The (1 1 0) facet of RhGaSb (rhodium gallium antimonide) [F-43m] (10.8 Å thick layer) was studied in EV93, where its near-Fermi-level density of states (DOS, window half-width ≈ 0.2 eV) equals 0.478 states/eV per atom.

The (1 0 0) facet of YFeSi (yttrium iron silicide) [P4/nmm] (6.0 Å thick layer) was studied in DFT-PBEsol, where its near-Fermi-level density of states (DOS, window half-width ≈ 0.2 eV) equals 0.969 states/eV per atom, its near-EF spin polarization equals -28.90 % and its largest local spin magnetic moment μ_spin equals 1.358 Bohr magnetons.

Within DFT (LDA), the (0 0 1) facet of HfVO4 (hafnium vanadium oxide) [Pmmm] (10.0 Å thick layer) is found to have a near-Fermi-level density of states (DOS, window half-width ≈ 0.2 eV) of 0.311 states/eV per atom, a near-EF spin polarization of 99.99 % and a largest local spin magnetic moment μ_spin of 1.230 Bohr magnetons.

Within r2SCAN+SOC, BaPt4Al4 [I4/m] is found to have a near-Fermi-level density of states (DOS, window half-width ≈ 0.2 eV) of 0.327 states/eV per atom.

Within DFT-r2SCAN, Ta3W2Mo [P2/m] is found to have a near-Fermi-level density of states (DOS, window half-width ≈ 0.2 eV) of 0.711 states/eV per atom.

intermetallic Nb2Fe(1 0 0) surface [I4/mcm] (6.0 Å thick layer) was studied in DFT-PBEsol, where its near-Fermi-level density of states (DOS, window half-width ≈ 0.2 eV) equals 1.044 states/eV per atom, its near-EF spin polarization equals 2.80 % and its largest local spin magnetic moment μ_spin equals 0.422 Bohr magnetons.

intermetallic Au3CuIn(0 0 1) surface [P21/c] (12.5 Å thick layer) was studied in r2SCAN+SOC (remark: doubtful), where its near-Fermi-level density of states (DOS, window half-width ≈ 0.2 eV) equals 0.281 states/eV per atom.

The (1 1 1) facet of Pd6Ag2B (palladium silver boride) [Fm-3m] (18.5 Å thick layer) was studied in HSE12s (remark: doubtful), where its near-Fermi-level density of states (DOS, window half-width ≈ 0.2 eV) equals 0.233 states/eV per atom.

intermetallic CaZnPb(10-10) surface [P63mc] (12.2 Å thick layer) was studied in DFT-PBEsol, where its near-Fermi-level density of states (DOS, window half-width ≈ 0.2 eV) equals 0.436 states/eV per atom.

A (10-10) slab of intermetallic Y3Rh2Au3 (about 12 Å thick, orientation given in the ordered crystal's axes, with cobalt in place of the outermost rhodium) was studied in DFT-HSE06, where its near-Fermi-level density of states (DOS, window half-width ≈ 0.2 eV) equals 0.393 states/eV per atom.

Within DFT-PBEsol, intermetallic Mg4La2PtAg(1 1 0) surface [Amm2] (3.9 Å thick layer) is found to have a near-Fermi-level density of states (DOS, window half-width ≈ 0.2 eV) of 0.872 states/eV per atom.

SrAg2GeSi(1 0 0) surface [I4mm] (8.7 Å thick layer) was studied in DFT-PBEsol, where its near-Fermi-level density of states (DOS, window half-width ≈ 0.2 eV) equals 0.379 states/eV per atom.

Within DFT-PBEsol, the (001) surface of Pt6Cu5As [Immm] (5.9 Å film) (remark: doubtful) is found to have a near-Fermi-level density of states (DOS, window half-width ≈ 0.2 eV) of 0.578 states/eV per atom.

Within DFT-HSE06, the (100) surface of ScHfSn [P4/nmm] (12.5 Å film) is found to have a near-Fermi-level density of states (DOS, window half-width ≈ 0.2 eV) of 0.663 states/eV per atom.

intermetallic PtCu2(0 0 1) surface [I41/amd] (5.6 Å thick layer) was studied in optB88-vdW, where its near-Fermi-level density of states (DOS, window half-width ≈ 0.2 eV) equals 0.664 states/eV per atom.

Within HSEsol, intermetallic MoAl(1 0 0) surface [P4/nmm] (6.4 Å thick layer) is found to have a near-Fermi-level density of states (DOS, window half-width ≈ 0.2 eV) of 0.598 states/eV per atom.

Ta2Ti3C5 (tantalum titanium carbide) [Immm] was studied in DFT-PBEsol, where its near-Fermi-level density of states (DOS, window half-width ≈ 0.2 eV) equals 0.280 states/eV per atom.

Within DFT-PBEsol, Hf2GaN (hafnium gallium nitride) [P63/mmc] is found to have a near-Fermi-level density of states (DOS, window half-width ≈ 0.2 eV) of 0.296 states/eV per atom, a GH of 106.6 GPa, a Hill-averaged Young's modulus of 264.8 GPa, a single-crystal elastic constant C11 of 308.7 GPa, a single-crystal elastic constant C12 of 94.71 GPa and a single-crystal elastic constant C13 of 115.4 GPa.

Within r2SCAN+SOC, the (10-10) surface of Ti2InN [P63/mmc] (10.6 Å film) is found to have a near-Fermi-level density of states (DOS, window half-width ≈ 0.2 eV) of 0.834 states/eV per atom.

Within DFT (LDA), AgSn2Sb (silver tin antimonide) [R-3m] is found to have a near-Fermi-level density of states (DOS, window half-width ≈ 0.2 eV) of 0.425 states/eV per atom and a ⟨vF⟩ of 9.572 10⁵ m/s.

The (10-10) surface of Zr3Rh2PdAl3 [P-62m] (6.2 Å film) was studied in DFT-HSE06, where its near-Fermi-level density of states (DOS, window half-width ≈ 0.2 eV) equals 0.719 states/eV per atom.

CaYSeS(11-20) surface [R3m] (7.9 Å thick layer) was studied in DFT-HSE06, where its near-Fermi-level density of states (DOS, window half-width ≈ 0.2 eV) equals 0.462 states/eV per atom.

VTiSi4 (vanadium titanium silicide) [F222] was studied in DFT-r2SCAN, where its near-Fermi-level density of states (DOS, window half-width ≈ 0.2 eV) equals 0.316 states/eV per atom.

SrCu3 [P63/mmc] was studied in DFT-r2SCAN, where its near-Fermi-level density of states (DOS, window half-width ≈ 0.2 eV) equals 0.378 states/eV per atom.

Within DFT-r2SCAN, intermetallic Sc2TiZn6 [P6/mmm] is found to have a near-Fermi-level density of states (DOS, window half-width ≈ 0.2 eV) of 0.517 states/eV per atom, a near-EF spin polarization of 8.18 % and a largest local spin magnetic moment μ_spin of 0.927 Bohr magnetons.

intermetallic PtPd4Cu4(0 0 1) surface [I4/mmm] (3.7 Å thick layer) was studied in DFT-PBEsol, where its near-Fermi-level density of states (DOS, window half-width ≈ 0.2 eV) equals 1.077 states/eV per atom.

Within TASK, the (1 0 0) facet of LaRhNiSi2 (lanthanum rhodium nickel silicide) [P4/nmm] (6.1 Å thick layer) is found to have a near-Fermi-level density of states (DOS, window half-width ≈ 0.2 eV) of 0.787 states/eV per atom.

ordered MoGe0.5Si1.5(1 1 0) surface [P4mm] (4.6 Å thick layer) was studied in DFT-PBEsol, where its near-Fermi-level density of states (DOS, window half-width ≈ 0.2 eV) equals 0.746 states/eV per atom.

Within DFT-PBEsol, a (100) slab of ZrRu2Si2 (zirconium ruthenium silicide) (about 8 Å thick, orientation given in the ordered crystal's axes, with palladium in place of the outermost ruthenium) is found to have a near-Fermi-level density of states (DOS, window half-width ≈ 0.2 eV) of 0.754 states/eV per atom, a near-EF spin polarization of 3.86 % and a largest local spin magnetic moment μ_spin of 0.161 Bohr magnetons.

A (100) slab of intermetallic Nb8V2Mo (about 8 Å thick, orientation given in the ordered crystal's axes, with tungsten in place of the outermost vanadium) was studied in DFT (LDA) (remark: doubtful), where its near-Fermi-level density of states (DOS, window half-width ≈ 0.2 eV) equals 0.983 states/eV per atom.

Within SOGGA, intermetallic SrRh2Ga2(1 0 0) surface [I4/mmm] (4.3 Å thick layer) (remark: doubtful) is found to have a near-Fermi-level density of states (DOS, window half-width ≈ 0.2 eV) of 0.521 states/eV per atom.

Within HSE12s, intermetallic Zr4Co(0 1 0) surface [Ibam] (12.6 Å thick layer) is found to have a near-Fermi-level density of states (DOS, window half-width ≈ 0.2 eV) of 0.811 states/eV per atom.